SiGe (Cm), (010) surface, 7.9 Å film, hydrogen-capped by PET-MAD-S 1.6 (machine-learned potential) => surface formation energy with respect to the bulk and H2 molecules 0.333 J/m^2
cubic Ge (germanium) (Ia-3), (110) surface, 4.9 Å layer with hydrogen surface passivation by GGA-PBE (remark: doubtful: it includes the strain energy of another functional's geometry) => surface formation energy with respect to the bulk and H2 molecules 0.392 J/m^2
2H-silicon carbide(10-10) surface, 10.7 Å layer with hydrogen surface passivation by PBE+D3 (remark: doubtful: it includes the strain energy of another functional's geometry) => surface formation energy with respect to the bulk and H2 molecules 0.070 J/m^2